Formula & Space group & Method & Raman efficiency dS/dΩ of the most intense line [×10⁻⁹ per cm per sr] & Total Raman scattering efficiency S [×10⁻⁹ per cm per sr] \\
\hline
cubic niobium monocarbide & - & DFT (r2SCAN) & 0 & 0 \\
L10 MnIr & - & DFT (r2SCAN) & 0 & 0 \\
Co1 Fe7 & #229 & DFT (r2SCAN) & 0 & 0 \\
cubic antiperovskite Sr$_3$SnO & - & r2SCAN+rVV10 & 0 & 0 \\